Sr2GaSi (P21/m) by r2SCAN → C44 36.8 GPa, C55 24.4 GPa, C66 29.0 GPa, C15 3.1 GPa, C25 0.2 GPa, C35 0.9 GPa
Ni8RuS8 (Fm-3m, cubic) by r2SCAN → ⟨V_Bader⟩(Ni) 10.9 Å³, ⟨V_Bader⟩(Ru) 14.5 Å³, ⟨V_Bader⟩(S) 18.0 Å³
Sr6Au5Sn (Immm, orthorhombic) by r2SCAN → density of electronic states at ε_F 0.57 per eV per atom
Ca3PtAl3Ge2 (P-62m, hexagonal) by r2SCAN → average Bader charge of Ca 1.34 e, average Bader charge of Pt -3.56 e, average Bader charge of Al 1.23 e, average Bader charge of Ge -2.08 e
CuAu4Zn2Ge (R-3m, rhombohedral) by r2SCAN → nearest-neighbour bond length d(Au–Zn) 2.66 Å, nearest-neighbour bond length d(Cu–Au) 2.71 Å, nearest-neighbour bond length d(Au–Ge) 2.76 Å
MgSnF4 (C2/c, monoclinic) by HSE06 → calculated E_gap 4.6 eV
Pd5Sn (Cmme, orthorhombic) by r2SCAN → optical reflectivity R at 450 nm 58 %, optical reflectivity R at 550 nm 62 %, optical reflectivity R at 633 nm 65 %, optical reflectivity R at 650 nm 66 %
AgPb2PaS5 (Cmc21, orthorhombic) by r2SCAN+rVV10 → occupation n_4d per Ag atom 9.8, VBM-referenced center of mass of the occupied Ag 4d partial DOS -3.32 eV, occupation n_6s per Pb atom 1.9, VBM-referenced center of mass of the occupied Pb 6s partial DOS -6.94 eV, occupation n_6p per Pb atom 1.5, occupation n_6d per Pa atom 2.8
MgAu4Bi5 (C2/m, monoclinic) by r2SCAN+rVV10 → width of the photon-energy range with hyperbolic dispersion 0.00 eV, absorptive part ε_2 of the interband dielectric function averaged from 800 to 2500 nm 52
C15H18N2O (P1, triclinic) by r2SCAN+rVV10 → m_e* 2.60 m0
Ag2GaAl2 (P-3m1, trigonal) by r2SCAN → C_abs/V of a small sphere in water (400–700 nm) 5.1 μm²/μm³, C_abs/V of a small sphere in water (700–1350 nm) 1.2 μm²/μm³
Er2GeI2 (P-3m1, trigonal) by r2SCAN+rVV10 → volume per atom 32 A^3/atom
TiPt9Al2 (P4/mmm) by r2SCAN → partial DOS of Ti 3d states at E_F per eV and Ti atom 0.16, partial DOS of Pt 5d states at E_F per eV and Pt atom 0.65, partial DOS of Al 3p states at E_F per eV and Al atom 0.069
Li3ErY2Te6 (C2/m, monoclinic) by r2SCAN+rVV10 → m_e* 0.41 m0
BaBi2 (P21/m, monoclinic) by r2SCAN+rVV10 → ε_2 at 0.5 eV excluding the intraband (Drude) term 12, ε_2 at 0.75 eV excluding the intraband (Drude) term 13, ε_2 at 1 eV excluding the intraband (Drude) term 14, ε_2 at 1.25 eV excluding the intraband (Drude) term 23, ε_2 at 1.5 eV excluding the intraband (Drude) term 21, ε_2 at 2 eV excluding the intraband (Drude) term 19
Sc5CoIn4 (P4/mmm, tetragonal) by r2SCAN → shear elastic modulus 40.9 GPa, E 104 GPa, ν 0.27, ρ 5.86 g/cm3, incompressibility K 76.3 GPa, universal anisotropy index (5G_V/G_R + K_V/K_R − 6) 1.5
W2MoTe2Se4 (P3m1, trigonal) by r2SCAN+rVV10 → EFG V_zz (Mo) -8.03 ×10²¹ V/m², (V_xx − V_yy)/V_zz at the Mo site 0.00, size of the Mo NMR quadrupolar coupling C_Q 4.27 MHz, highest-frequency Mo NQR line 1.28 MHz
Zr5Fe4Ru (P4/mmm, tetragonal) by r2SCAN → normalized volume derivative of the magnetic moment, (V/M)(dM/dV) 3.11, incompressibility K 139 GPa
Y2MoO5 (Pnma) by r2SCAN+U → C11 318 GPa, C12 120 GPa, C13 117 GPa, C22 424 GPa, C23 139 GPa, C33 315 GPa
ZrSbSe (Immm, orthorhombic) by r2SCAN → DOS at E_F with SOC 0.14 per eV per atom
C18H18S4 (P21/c, monoclinic) by r2SCAN+rVV10 shifted to the HSE06 gap → n_b(589 nm) 1.77, index of refraction at 14° to the a-axis for a wavelength of 589 nm 2.17, refractive index (589 nm, 20° from c) 2.21
CaGaNbO5 (C2/c, monoclinic) by r2SCAN → hole mass m_h at 6 degrees from [101] 1.8 m0, hole mass m_h at 12 degrees from [10−1] 3.6 m0, hole mass along the b-axis 6.7 m0
Ga3AsS3 (Cm, monoclinic) by r2SCAN → C46 3.8 GPa
Y2Pd3In5 (Cmc21) by r2SCAN → ΔH_f -0.7 eV per atom
YPt6Sb (P4/mmm, tetragonal) by r2SCAN → bulk modulus B 198 GPa
Y2Ru5InSi2 (P4/mbm) by r2SCAN → bare conduction-electron plasma energy E_p 3.20 eV, lowest principal unscreened plasma frequency 2.20 eV, lowest plasmon excitation energy 18.64 eV, α_s (opaque sample) 51 %, VLT (10 nm film) 29 %, width of the photon-energy range with hyperbolic dispersion 0.00 eV
Y2NiPt3Al4 (P-4m2) by r2SCAN → ΔH_f -1.1 eV per atom
BaCu2Zn2 (C2/c) by r2SCAN → C11 81.1 GPa, C12 42.7 GPa, C13 45.4 GPa, C22 53.5 GPa, C23 53.5 GPa, C33 67.1 GPa
C13H9Fe2NO6S (P-1, triclinic) by r2SCAN+rVV10 → electron effective mass m_e* (8° off the b-axis) 5.4 m0, m_e* (26° from a*) 17 m0
Tl2MgSnO6 (R3, rhombohedral) by r2SCAN → in-plane (ab) electron effective mass 0.21 m0, electron m* (∥ c) 0.23 m0
Y2Ga3Ge2 (C2/m) by r2SCAN → C11 162 GPa, C12 45.1 GPa, C13 34.1 GPa, C22 131 GPa, C23 59.0 GPa, C33 127 GPa
Ag4ClF3 (Pmmn, orthorhombic) by r2SCAN → volume per atom 16 A^3/atom